DFT results

compound; case; theory; remark; result
hydroxylated wurtzite ZnO(0001), with 5.6 bridging OH per nm²; reaction O-H* + BCl3 → O-BCl2* + HCl (first ligand exchange), 1.08 nm² cell; rev-vdW-DF2//r2SCAN+rVV10; "not checked against measurements; includes a rearrangement of the surface; other bonds change too; the polar slab has an unscreened field"; adsorption energy before reaction (negative if bound) -2.53 eV
α-cristobalite SiO2 (101) slab, OCH3 coverage 4.9 nm⁻²; etch step (*O)3Si(OCH3) + H2O(g) → (*O)3Si(OH) + CH3OH(g) (H2O replacing OCH3), 1.63 nm² supercell; HSE06-D3(BJ)//r2SCAN+rVV10; not checked against measurements; "adsorption energy before reaction (negative if bound) -0.42 eV; reaction energy (from the separated reactants to the separated products) 0.17 eV; reaction energy (from the separated reactants to the separated products, at the best site found) 0.08 eV; reaction energy (from the separated reactants to the adsorbed products, before desorption) -0.22 eV; desorption energy of the gaseous product 0.38 eV"
clean Si(001)-2×1; "reaction GeH3Cl(g) → GeH3* + Cl* (dissociative adsorption; the two halves go to facing atoms of two dimer rows) at whichever two nearby dimer atoms give the lowest path (bare Si and bare Si), 2.36 nm² cell"; HSE06-D3(BJ)//r2SCAN+rVV10; not checked against measurements; adsorption energy before reaction (negative if bound) -0.86 eV
H-covered InN(0001)-(2×2) surface with N adatoms; "reaction AlCl3(g) + H* → AlCl2* + HCl(g) (exchange with a surface group; the molecule's Cl atom bonds to the surface group's H atom, and the rest of the molecule stays on the surface) at a surface N adatom, surface cell area 1.30 nm²"; RPBE//r2SCAN+rVV10; not checked against measurements; "adsorption energy before reaction (negative if bound) -2.00 eV; reaction energy (from the separated reactants to the separated products) 0.63 eV; reaction energy (from the separated reactants to the adsorbed products, before desorption) 0.58 eV; desorption energy of the gaseous product 0.05 eV"